Compound  Case  Theory  Remark  Eth (thermochemical, 0 K) [eV]
gas-phase dissociative electron attachment e⁻ + SbH2(OtBu) → SbH2⁻ + OtBu  -  B2GP-PLYP-D3(BJ)//ωB97X-D3(BJ)  not checked against measurements  1.55
the gas-phase dissociative ionization e⁻ + Co(OAc)3 → Co(OAc)2 + OAc⁺ (rearranged) + 2 e⁻  -  PBE0-D3(BJ)//ωB97X-D3(BJ)  not checked against measurements  9.77
gas-phase dissociative electron attachment e⁻ + Nb(SiMe3)F4 → NbF4 + SiMe3⁻  -  B2GP-PLYP-D3(BJ)//ωB97X-D3(BJ)  not checked against measurements  1.34
the gas-phase dissociative ionization e⁻ + Nb(NMe2)3 → Nb(NMe2)2 + NMe2⁺ (rearranged) + 2 e⁻  -  ωB97M-V//ωB97X-D3(BJ)  not checked against measurements  9.14
gas-phase dissociative ionization e⁻ + Co(vtms)(CO)(NO) → Co(vtms)(CO) + NO⁺ + 2 e⁻  vtms: vinyltrimethylsilane  r2SCAN-D4//ωB97X-D3(BJ)  not checked against measurements  12.06
gas-phase ion-pair formation e⁻ + NbCl4(NHtBu) → NbCl4⁻ + NHtBu⁺ (rearranged) + e⁻  -  r2SCAN-D4//ωB97X-D3(BJ)  not checked against measurements  5.26
gas-phase dissociative electron attachment e⁻ + Pt(MeCp)HMe2 → Pt(MeCp)Me2⁻ + H  -  r2SCAN-D4//ωB97X-D3(BJ)  not checked against measurements  1.32
the gas-phase dissociative ionization e⁻ + ReO2(NMe2) → ReO2 + NMe2⁺ (rearranged) + 2 e⁻  -  B2GP-PLYP-D3(BJ)//ωB97X-D3(BJ)  not checked against measurements  10.46